According to ωB97M(2)//PBE0-D3(BJ), the gas-phase reaction MoCpH(CO)3 + H2 → MoH2(CO)3 + CpH (remark: not checked against measurements) has an enthalpy of reaction at 298 K of 349.4 kJ/mol. According to transition-state theory on r2SCAN+rVV10, the reaction MoO2Cl2 → MoO2Cl* + Cl* at a full inhibitor layer of acetylacetone (enol) (bound by Hacac → C5H7O2* + ½ H2; 3.4 per nm²), less one molecule per cell, on TiN(100) (clean surface) (1.78 nm² supercell, gas pressure 10 Pa) (remark: not checked against measurements; from a constrained structure, not a true saddle; its electronic state is in doubt; the adsorbed precursor is ionized, so this holds only at about one per cell; the rate leaves out the wait in a deeper state, so may be far too fast; the top may be a constrained point on the way into the layer; with estimated vibrations) has an Arrhenius activation energy of the reaction from the adsorbed state at 400 °C of 0.11 eV, a log10(A / s⁻¹) for the reaction from the adsorbed state at 400 °C of 12.2 and a log10 of the surface reaction rate constant relative to the adsorbed state, k in s⁻¹, T = 400 °C of 11.4. At the ωB97X-D3(BJ) level, gaseous Zr(NMe2)3 (name: tris(dimethylamido)zirconium) shows a Hirshfeld charge of the zirconium atom of 0.47 e, a Hirshfeld group charge per coordinated dimethylamide of -0.16 e, a Hirshfeld spin population ρ_spin(Zr) of 0.93 and an integrated Hirshfeld spin density on each dimethylamido ligand of 0.03. At the r2SCAN on r2SCAN+rVV10 geometries level, a surface Al atom (bonded to 6 Ni and 4 Al, and to Ni of the adsorbate; level with the adsorbate-free surface's top heavy atom; one of 2 alike) beside intact adsorbed Ni(CO)4 on bare NiAl(110) (coverage 1.08 per nm²) (remark: partly dissociated, with a bond stretched by over 18%; at best metastable, as a reacted form is lower) shows a ground-state QTAIM charge of Al of 1.54 e and a Q_Bader of Al (final state, incl. core-hole charge) of -0.03 e. According to PBE0-D3(BJ), the gas-phase reaction SiCl3(OtBu) → SiCl3(OH) + Me2C=CH2 (remark: not checked against measurements) has a one-step activation enthalpy at 298 K of 185.4 kJ/mol and a single-step entropy of the transition state relative to the reactants at 298 K and 1 bar of 18 J/(mol K). At the PBEsol on HSE06 geometries level, an Au_Si center in diamond cubic Si (charge 0, spin 1/2, about C1 symmetry, nucleus: Si with 4 Si at 2.35 to 2.36 Å, 3.81 Å from the atom with the most spin) (remark: not the lowest state that a search found; the ground state is unsure; the isotropic part lacks core polarization) shows an isotropic HFCC of ²⁹Si of -20.3 MHz and an anisotropic ²⁹Si hyperfine constant b (A∥ = a + 2b) of -4.27 MHz. According to a collision-limit estimate on CCSD(T)//PBE0-D3(BJ), the gas-phase reaction SbMe2(NEtMe) → SbMe2 + NEtMe (remark: not checked against measurements) has a common logarithm of an upper bound on the high-pressure-limit rate constant in s⁻¹ at 200 °C of -5.1, a common logarithm of an upper bound on the high-pressure-limit rate constant in s⁻¹ at 300 °C of -0.8 and a common logarithm of an upper bound on the high-pressure-limit rate constant in s⁻¹ at 400 °C of 2.2. According to PBEsol, an Ag_C center in C [Fd-3m, No. 227] (neutral defect with 3 unpaired electrons) (remark: from a small supercell, whose images affect the defect strongly) has an interatomic separation r(Ag-C) for the 4 C atoms closest to Ag of 1.88 angstrom and a radial force constant kr between Ag and each of its 4 nearest C neighbours of 23.9 eV/Å². At the r2SCAN+rVV10 level, the reaction O-H* + Sn(tBu)(NMe2)3 → O-Sn(tBu)(NMe2)2* + HNMe2 (first ligand exchange) on hydroxylated wurtzite ZnO(0001) (5.6 bridging OH nm⁻²) (1.08 nm² supercell) (remark: not checked against measurements; the polar slab has an unscreened field) shows an energy of adsorption before reaction, with negative values for bound states of -2.03 eV, a reaction energy ΔE, separated reactants → separated products of -2.05 eV, a reaction energy from separated reactants to separated products, best site found of -2.23 eV, a product-complex energy relative to the separated reactants (products adsorbed, not yet desorbed) of -2.45 eV and a desorption energy of the gaseous product of 0.40 eV. At the r2SCAN+rVV10 level, the reaction Si-N + NH3 → Si-NH2 + H-N of one molecule with one Si-N bond in a-Si2N2O (for one 1.79 Å Si–N bond chosen for its low-energy transition state, attacked Si coordinated by 4 N, leaving N by 3 Si, Si–N–Si angles 93° and 156° to that bond) (remark: this method missed its lab check on reaction energies; a learned potential made the glass) shows a change in Gibbs free energy on reaction at 1 bar per gaseous species and 25 °C of -0.06 eV, a change in Gibbs free energy on reaction at 1 bar per gaseous species and 400 °C of 0.54 eV and a change in Gibbs free energy on reaction at 1 bar per gaseous species and 900 °C of 1.30 eV. According to transition-state theory with Eckart tunneling on PW6B95-D3(BJ)//ωB97X-D3(BJ), gas-phase ligand exchange between GeH4 and Al(CH3)3 to form GeH3CH3 and AlH(CH3)2 (remark: not checked against measurements) has a common logarithm of the high-pressure limiting rate coefficient in cm³ molecule⁻¹ s⁻¹ at 100 °C of -28.8, a common logarithm of the high-pressure limiting rate coefficient in cm³ molecule⁻¹ s⁻¹ at 200 °C of -25.5, a common logarithm of the high-pressure limiting rate coefficient in cm³ molecule⁻¹ s⁻¹ at 300 °C of -23.4 and a common logarithm of the high-pressure limiting rate coefficient in cm³ molecule⁻¹ s⁻¹ at 400 °C of -21.8. According to ωB97M-V//PBE0-D3(BJ), the gas-phase reaction Fe(iPr-amd)2 + H2O → Fe(OH)(iPr-amd) + HiPr-amd (iPr-amd: N,N'-diisopropylacetamidinato) (remark: not checked against measurements) has an enthalpy of reaction at 298 K of 45.6 kJ/mol, a Gibbs free energy of reaction at 298 K and 1 bar of 26 kJ/mol, a Gibbs free energy of reaction at 500 K and 1 bar of 10 kJ/mol and a Gibbs free energy of reaction at 700 K and 1 bar of -6 kJ/mol. At the HSE06 on r2SCAN+rVV10 geometries level, tetragonal (P42/nmc) HfO2 with uncompensated vacancies on 3.12% of the O sites (clamped to the polar phase's (111) plane at -2% biaxial strain, in its own lowest orientation, Hf32O62 cell) (remark: not checked against measurements; the tetragonal cell is distorted, and is tetragonal only on average) shows a calculated E_gap (counting any defect levels) of 2.10 eV. At the optB86b-vdW on r2SCAN geometries level, an Al_Nb center in NbC [Fm-3m, No. 225] (remark: not checked against measurements) shows a heat of solution of aluminum (references: bulk Al and bulk Nb) of 1.87 eV. At the ωB97M-V//ωB97X-D3(BJ) level, the gas-phase dissociative ionization e⁻ + GaH(NMe2) → Ga(NMe2) + H⁺ + 2 e⁻ (remark: not checked against measurements) shows an Eth (thermochemical, 0 K) of 14.72 eV. According to PBEsol, C interstitial at the asymmetric 86° (8 -9 1 5)/(4 -3 -1 -15) grain boundary in hcp Ru (MLFF-screened site, rank 2 out of 84 counting from the most stable, areal solute concentration 0.97 atoms/nm²) (remark: not checked against measurements) has a solute energy relative to that at its most favourable site in bulk Ru (negative values indicate a segregation tendency) of -1.54 eV.